Hg2SSe (space group P-4m2)
functional: PBEsol+D3
volume: 25.8 Å³/atom

In4PSb3 (space group Cm), +1.6% biaxial strain in the (010) plane
functional: GGA-PBEsol
volume: 32.8 Å³/atom

In2Ga2Sb3P (space group #160), [11-20] axis strained uniaxially by +3%
functional: GGA-PBE
volume: 31.1 Å³/atom

Ga5AlN6 (space group #157), [11-20] axis strained uniaxially by +1%
functional: PET-OMat-S (machine-learned potential)
volume: 11.6 Å³/atom